First-principles data

We ran LDA on hexagonal TiSiC2 (P63mc) and found that its ΔHf is -0.08 eV per atom. We ran r2SCAN on trigonal BaCuO6I (P-31m) and found that its V/N is 15.5 A^3/atom. When triclinic Cu2CdSnTe4 (P1) is calculated with rev-vdW-DF2, the density of states within about 0.4 eV of the Fermi energy is 0.328 states/eV per atom. We ran r2SCAN on Sc3S (Cmcm) (+1.5% uniaxial strain along [010]) and found that its V/N is 20.3 A^3/atom.